DFT results

amorphous InGaZnO_x (In/Ga/Zn molar ratio 2/1/2), Ga atom (bonded to 5 O; 3.75 Å from the defect) at interstitial H (charge -1; as H on metal; nearest metals In at 1.8 Å, In at 2.0 Å, Zn at 2.4 Å, Zn at 2.7 Å and In at 3.2 Å); DFT (r2SCAN) (remark: not checked against measurements; a learned potential made the glass; usually not the lowest form at this charge; without the cell's charged background, about 0.2 eV higher per unit of positive charge; with the core hole its sign may differ); initial-state Ga 1s binding-energy shift (relative to its element's mean in the defect-free film): -0.29 eV; initial-state Ga 1s binding-energy shift (relative to the same atom without the defect): 0.06 eV
amorphous Ga-Zn oxide (Ga:Zn = 1:1), Ga atom (bonded to 4 O; 3.69 Å from the defect) at an O vacancy holding one H (charge -1; as H on metal; the missing O was bonded to 2 Ga and 1 Zn; nearest metals Ga at 1.9 Å, Zn at 2.1 Å, Ga at 2.6 Å, Zn at 3.0 Å and Zn at 3.1 Å); DFT (r2SCAN) (remark: not checked against measurements; a learned potential made the glass; metals trap two of the electrons; without the cell's charged background, about 0.2 eV higher per unit of positive charge; with the core hole its sign may differ); initial-state Ga 1s binding-energy shift (relative to its element's mean in the defect-free film): 0.36 eV; initial-state Ga 1s binding-energy shift (relative to the same atom without the defect): -0.33 eV
amorphous InGaZnO_x (In/Ga/Zn molar ratio 1/4/1), Ga atom (bonded to 4 O; 3.64 Å from the defect) at an O vacancy (charge 0; the missing O was bonded to 1 In, 1 Ga and 2 Zn; nearest metals Zn at 1.7 Å, In at 1.7 Å, Zn at 1.8 Å, Ga at 2.4 Å and Ga at 3.6 Å); DFT (r2SCAN) (remark: not checked against measurements; a learned potential made the glass; with the core hole its sign may differ); initial-state Ga 1s binding-energy shift (relative to its element's mean in the defect-free film): -0.08 eV; initial-state Ga 1s binding-energy shift (relative to the same atom without the defect): -0.05 eV
amorphous In-Ga oxide (In:Ga = 1:2), Ga atom (bonded to 4 O; 3.26 Å from the defect) at an O vacancy holding two H (charge 0; as two H on metals; the missing O was bonded to 3 Ga; nearest metals Ga at 1.9 Å, Ga at 2.3 Å, Ga at 2.4 Å, Ga at 2.9 Å and Ga at 3.0 Å); DFT (r2SCAN) (remark: not checked against measurements; a learned potential made the glass; with the core hole its sign may differ); initial-state Ga 1s binding-energy shift (relative to its element's mean in the defect-free film): -0.20 eV; initial-state Ga 1s binding-energy shift (relative to the same atom without the defect): 0.06 eV
amorphous In-Ga-Zn oxide (In:Ga:Zn = 5:1:3), Ga atom (bonded to 5 O; 3.67 Å from the defect) at an O vacancy holding one H (charge -1; as H on metal; the missing O was bonded to 3 In and 1 Zn; nearest metals In at 1.6 Å, In at 2.0 Å, Zn at 2.1 Å, In at 2.7 Å and In at 3.4 Å); DFT (r2SCAN) (remark: not checked against measurements; a learned potential made the glass; it may ionize in a larger cell; metals trap two of the electrons, and in HSE06 such forms are almost never as stable as charge +1; without the cell's charged background, about 0.2 eV higher per unit of positive charge; with the core hole its sign may differ); initial-state Ga 1s binding-energy shift (relative to its element's mean in the defect-free film): 0.17 eV; initial-state Ga 1s binding-energy shift (relative to the same atom without the defect): -0.04 eV
amorphous Ga2O3, Ga atom (bonded to 5 O; 3.74 Å from the defect) at an O vacancy (charge +2; the missing O was bonded to 3 Ga; nearest metals Ga at 2.2 Å, Ga at 2.5 Å, Ga at 2.5 Å, Ga at 3.0 Å and Ga at 3.6 Å); DFT (r2SCAN) (remark: not checked against measurements; a learned potential made the glass; without the cell's charged background, about 0.2 eV higher per unit of positive charge; with the core hole its sign may differ); initial-state Ga 1s binding-energy shift (relative to its element's mean in the defect-free film): -0.53 eV; initial-state Ga 1s binding-energy shift (relative to the same atom without the defect): -0.19 eV
amorphous In-Ga-O with In:Ga = 1:1, Ga atom (bonded to 4 O; 3.55 Å from the defect) at an O vacancy (charge 0; the missing O was bonded to 1 In and 2 Ga; nearest metals In at 1.5 Å, Ga at 1.8 Å, Ga at 2.5 Å, Ga at 3.0 Å and Ga at 3.6 Å); DFT (r2SCAN) (remark: not checked against measurements; a learned potential made the glass; with the core hole its sign may differ); initial-state Ga 1s binding-energy shift (relative to its element's mean in the defect-free film): 0.13 eV; initial-state Ga 1s binding-energy shift (relative to the same atom without the defect): 0.11 eV
amorphous In-Ga oxide (In:Ga = 1:5), Ga atom (bonded to 4 O; 3.87 Å from the defect) at interstitial H (charge -1; as H on metal; nearest metals Ga at 1.5 Å, In at 2.3 Å, Ga at 2.3 Å, Ga at 3.5 Å and Ga at 3.5 Å); DFT (r2SCAN) (remark: not checked against measurements; a learned potential made the glass; usually not the lowest form at this charge; includes a lasting rearrangement of the glass; without the cell's charged background, about 0.2 eV higher per unit of positive charge; with the core hole its sign may differ); initial-state Ga 1s binding-energy shift (relative to its element's mean in the defect-free film): -0.12 eV; initial-state Ga 1s binding-energy shift (relative to the same atom without the defect): -0.14 eV